First-principles data

CoSi₂ (space group Fm3̄m), unsupported (111) film with a thickness of 3.07 nm, made, slab of 30 atomic layers cleaved to leave Si 0.77 Å above the underlying Co plane on each face, upper face carrying an ordered array of 8.2 N adatoms per nm²; r2SCAN meta-GGA (remark: the adsorbed layer is unstable against desorbing as molecules); geometry-optimised interlayer separation (layers 1 and 2 from the top) 0.991 angstrom; geometry-optimised interlayer separation (layers 2 and 3 from the top) 0.777 angstrom; geometry-optimised interlayer separation (layers 3 and 4 from the top) 1.503 angstrom
Ir (space group Fm3̄m), unsupported (111) film with a thickness of 1.11 nm, made, 5-atomic-layer slab, ordered O adsorption on the top side at a coverage of 7.8 × 10¹⁴ atoms/cm²; r2SCAN meta-GGA; geometry-optimised interlayer separation (layers 1 and 2 from the top) 2.260 angstrom; geometry-optimised interlayer separation (layers 2 and 3 from the top) 2.216 angstrom; geometry-optimised interlayer separation (layers 3 and 4 from the top) 2.218 angstrom